First-principles data

When AlZn2 (I4/mmm, #139) is calculated with DFT-r2SCAN, the density is 5.81 g/cm³, the energy above competing phases is 37 meV/atom, the cohesive energy is 2.14 eV/atom and the states at Fermi level is 0.28 per eV per atom.

We ran DFT-r2SCAN on the (0001) surface of Rh5Ge3 (R-3m) and found that its surface energy is 1.6 J/m².